Formula; Symmetry; System; Functional; Remark; Result
breaking of the Si-Si bond by OH⁻ in aqueous solution (silicon below its native oxide modeled as the cluster Si(OSiH₃)(SiH₃)₂-SiH₃); -; explicit solvation by 3 further H2O, 1 mol dm⁻³ etchant, by an associative mechanism; ωB97M-V/C-PCM//B3LYP-D4; "this method missed its lab check; the change with temperature is unreliable"; log10 of the reaction rate per bond in 1/s from the Eyring equation at 80 °C with 1 M etchant 6.7
Ge(100)-2×1 saturated with one SH and one H per dimer (SH groups aligned on one side of the row); -; band of the antisymmetric C-H stretch of CH3 bonded to Si (6 modes per cell) at the reacting site after the step S-H* + SiMe3(NMe2) → S-SiMe3* + HNMe2, in-plane cell area of 1.3 nm²; GGA-PBEsol; "not checked against measurements; the product may have lower forms"; per-cell infrared absorption intensity for light polarized normal to the surface 7.9 km/mol
Si(100)-2×1 saturated with one NH₂ and one H per dimer (NH₂ groups aligned on one side of the row); -; band of the wag of NH2 bonded to Si (2 modes per cell) at the reacting site after the step N-H* + HfCl4 → N-HfCl3* + HCl, in-plane cell area of 1.2 nm²; GGA-PBEsol; "not checked against measurements; the product may have lower forms"; per-cell infrared absorption intensity for light polarized normal to the surface 39 km/mol
•In≡As2O dangling bond with an added H, near the Al₂O₃/InAs(001) interface with In termination; -; site in InAs, distance to interface 2 = 0.5 Å, lower (001) face terminated by cations, next to Al₂O₃; HSE; "one site in one model; shallow levels aren't counted; a lower structure may be missing"; thermodynamically stable charge state for all Fermi levels in the InAs gap 0.00 e
zinc-blende SiGe; F-43m; interstitial H next to interstitial O, an ordered alloy, net spin 1 μB at charge 0 and 0 μB at charge -1; HISS; one charge is never the lowest (negative U); "mass-weighted structural difference ΔQ = (Σ m_i ΔR_i²)^½ between charge states 0 and -1 3.89 amu^½ Å; largest shift in atomic position between the relaxed 0 and -1 charge states 0.37 Å"
(-111) facet of monoclinic HfO₂ hydroxylated to 2.3 terminal and 2.3 bridging OH sites per nm²; -; "band of the bend of OH bonded to Al and Hf (the higher in wavenumber of 2 such; one mode per cell) at the reacting site after the step O-H* + AlEt3 → O-AlEt2* + C2H6, in-plane cell area of 1.3 nm²"; rev-vdW-DF2; "such values missed their lab check in r2SCAN+rVV10; the product may have lower forms"; harmonic vibrational frequency 944 cm⁻¹
the transition state of the gas-phase protolysis Ru(C2H5)Cp(CO)2 + H2O2 → Ru(OOH)Cp(CO)2 + C2H6; -; singlet path, step 2 of 2; ωB97X-D3(BJ); -; "H–C separation for the bond created by the reaction 1.10 Å; Mayer bond order for the hydrogen–carbon bond established in the course of the reaction 0.98"
alpha-Ga2O3; R-3c; Cu on Ga's site, neutral, 2 unpaired electrons, averaged over directions; HSE06 (partly with r2SCAN force constants) + T-matrix and Boltzmann transport; "the same calculation in r2SCAN missed its lab check; leaves out scattering by the defect's spin or reorientation"; defect density required to reduce the lattice thermal conductivity by 10% at 300 K 9.2e+20 cm^-3
MgZn7Se8; F-43m; Br on Se's site, an ordered alloy, on the 16e site with 3 Zn + 1 Mg neighbours at a mean 2.47 Å, in the growth that favours it most, with chemical potentials relative to the elements of -1.95 eV for Br and -1.7 eV for Se; r2SCAN with HSE06 band edges; not checked against measurements; "formation energy at the VBM for charge state +1 -0.85 eV; formation energy for E_F in the middle of the band gap 0.40 eV"
non-crystalline GeSe₂; -; reaction Ge-Se + H2S → Ge-SH + H-Se of one molecule with one Ge-Se bond, average of 3 typical bonds; r2SCAN+rVV10; "this method missed its lab check on reaction energies; a learned potential made the glass; at some sites it includes a lasting rearrangement of the glass"; reaction energy relative to the gas-phase molecule and the pristine glass (negative = exothermic) 0.49 eV
HfZrO₄; Pc; La_Zr-Al_Zr associate, polar o-phase, (001) planes stacked Hf/Zr/Hf/Zr, q = -2; r²SCAN; -; "Bader charge of one O atom 4.1 Å from the defect center -1.31 e; Bader charge of one Hf atom 4.9 Å from the defect center 2.64 e"
ZrSi₂; Cmcm; Re diffusion by exchange with a vacancy, replacing Zr, paired with a vacancy on the Zr sublattice, axis lengths c < a < b; PBEsol on r2SCAN geometries; not checked against measurements; solute–vacancy binding energy (positive = attractive) 0.40 eV